Simulation summary

## 4H-SiC, +3% uniaxial strain along [0001], other dimensions held
EDIP (force field) results
energy relative to the unstrained cell: 12.93 meV/atom
uniaxial stress, positive in tension: 13.15 GPa

## monoclinic Al1 In3 N7 Sc3 [Cm], +1% biaxial strain in the (001) plane
MACE-MPA-0 (machine-learned potential) results
energy relative to the unstrained cell: 2.852 meV/atom
mean in-plane stress, positive in tension: 3.848 GPa

## Ba3HfTi2O9 [P4/mmm], +2.25% shear strain between [100] and [001]
PBE+U results
energy relative to the unstrained cell: 2.396 meV/atom
shear stress: 2.473 GPa

## monoclinic Al1 La2 Lu1 O6 [C2/m], -3.6% uniaxial strain along [010]
PET-OMat-S (machine-learned potential) results
energy relative to the unstrained cell: 11.41 meV/atom
uniaxial stress, positive in tension: -7.944 GPa

## AlGa3O6 [R3], +2% biaxial strain in the (0001) plane, other dimensions held
GFN1-xTB (tight binding) results
energy relative to the unstrained cell: 8.768 meV/atom
mean in-plane stress, positive in tension: 6.521 GPa

## hexagonal Na1 Pd2 [P63/mmc], +1.2% biaxial strain in the (0001) plane
PET-MAD-S 1.6 (machine-learned potential) results
energy relative to the unstrained cell: 2.549 meV/atom
mean in-plane stress, positive in tension: 1.855 GPa

## rhombohedral Bi2 Mg1 O6 Ti1 [R3], +1.6% biaxial strain in the (0001) plane, other dimensions held
PET-OMat-S (machine-learned potential) results
energy relative to the unstrained cell: 5.938 meV/atom
mean in-plane stress, positive in tension: 4.403 GPa

## orthorhombic Ge1 O8 Si3 [Immm], +1.5% biaxial strain in the (001) plane
PBE results
energy relative to the unstrained cell: 8.511 meV/atom
mean in-plane stress, positive in tension: 10.19 GPa

## stishovite (SiO2) [P42/mnm], +1.2% shear strain between [100] and [001]
PBEsol results
energy relative to the unstrained cell: 0.836 meV/atom
shear stress: 2.806 GPa

## lonsdaleite Si, -1% uniaxial strain along [1-100]
PET-OMat-S (machine-learned potential) results
energy relative to the unstrained cell: 1.021 meV/atom
uniaxial stress, positive in tension: -1.618 GPa

## Bi3SbSe3Te3 [Cm], +3% biaxial strain in the (001) plane
PBEsol results
energy relative to the unstrained cell: 8.145 meV/atom
mean in-plane stress, positive in tension: 1.388 GPa

## orthorhombic InS [Pnnm], +1.5% shear strain between [100] and [001]
PBEsol results
energy relative to the unstrained cell: 0.333 meV/atom
shear stress: 0.311 GPa